Simulation summary

crystal & space group & theory & remark & alloy formation enthalpy from the P3m1 parent compounds TaSi3C4 and HfSi3C4 [meV/atom] \\
\hline
Hf2TaSi9C12 & P31m & DFT (PBEsol) & doubtful: it includes the strain energy of another functional's geometry & 0.196 \\